Task: estimate the sX-LDA result for Ga3Al2P4Sb (Imm2).
Answer: computed band gap 1.11 eV

Task: estimate the r2SCAN+D3(BJ) result for a freestanding sheet of monoclinic ZrHfSSe₃ (Cm, monoclinic) (2-layer).
Answer: computed band gap 0.81 eV

Task: estimate the HSE03 result for rhombohedral Pb₄SSe₂Te (112̄0) (R3m, rhombohedral) (t_film = 4.3 Å).
Answer: computed band gap 1.96 eV

Task: estimate the HSE result for TaAuAl (P4/nmm).
Answer: computed band gap 0.00 eV

Q: What does HISS+SOC give for monoclinic InSn₂SbTe₅ (P2₁, monoclinic) (remark: doubtful: the k-points may have missed a band edge, or a crossing of bands)?
A: The computed band gap is 1.13 eV.

Q: What does HSE give for tetragonal TaCuAg₂Te₄ (P4̄2m, tetragonal)?
A: The computed band gap is 1.89 eV.

Q: What does HISS give for orthorhombic MnSbSe₂Br (0 0 1) (Pnma, orthorhombic) (t_film = 12.7 Å) (remark: not the ground state)?
A: The computed band gap is 1.65 eV.

Q: What does HSE give for tetragonal PdZrSc₂ (1 1 0) (P4/mmm, tetragonal) (t_film = 4.6 Å)?
A: The computed band gap is 0.00 eV.

Q: What does HSE give for tetragonal Ru₃HfSc₂ (P4/mmm, tetragonal)?
A: The computed band gap is 0.00 eV.

Q: What does HSE give for orthorhombic Cu₂SiSe₃ (Cmc2₁, orthorhombic)?
A: The computed band gap is 1.75 eV.

Q: What does HSE03 give for tetragonal CuAg₃La₄ (1 1 0) (P4/mmm, tetragonal) (t_film = 10.5 Å)?
A: The computed band gap is 0.00 eV.

Task: estimate the LDA result for rhombohedral PbLi₂GeCl₆ (R3, rhombohedral).
Answer: computed band gap 3.39 eV